First-principles data

compound, system, theory, result
tBuNH2 adsorbed on bare Ru(0001), "molecular adsorbate, areal density 0.99 nm⁻²", r²SCAN+rVV10, shortest N_ads–Ru_surf bond distance 2.22 angstrom; largest change in C–N bond distance upon adsorption 0.028 angstrom; largest-magnitude change in C-C bond length on adsorption (signed) -0.014 angstrom; largest change in C–H bond distance upon adsorption 0.011 angstrom
"SiMe3F adsorbed on Si(111), with one H on each top Si atom", "molecular adsorbate, areal density 0.87 nm⁻²", r²SCAN+rVV10, "q_ads (Bader, net) -0.02 e; change in vacuum level on adsorption 0.50 eV"